Simulation summary

GaAl5 [P-3m1], neutral Ga-on-Al antisite (site 1 of 3), 24-atom cell, Ga-rich / SCAN (remark: doubtful: it includes the strain energy of another functional's geometry) / formation energy E_f: 0.02 eV